Simulation summary

Task: estimate the LDA result for tetragonal TiHfPb2O6 in I4/m (remark: doubtful).
Answer: me* 0.88 m_0

Q: What does optB86b-vdW give for a sheet of BiInSe2Te in R3m (1 layer)?
A: The ionization potential (IP) is 5.43 eV.

Task: estimate the PET-OMAD-S (machine-learned potential) result for a neutral Sn vacancy in monoclinic SnGe3Te4 in Cm (32-atom cell, from the pure elements).
Answer: defect formation energy 0.70 eV

Task: estimate the r²SCAN+rVV10 result for a sheet of TiMo3Te8 in Pm (1 layer).
Answer: DOS near EF (about ±0.2 eV) 0.397 states/eV per atom